First-principles data

cubic Sr3AsBr3 in #221 | DFT (PBEsol) | calculated widest gap near the Fermi level 1.405 eV | calculated gap between filled and empty levels 1.405 eV
rhombohedral InGaAl2O6 in #146, substitutional Si impurity at the Al site (SiAl) (site 2 of 2), 1 in 8 | DFT (PBEsol) | calculated widest gap near the Fermi level 2.806 eV | calculated gap between filled and empty levels 0.000 eV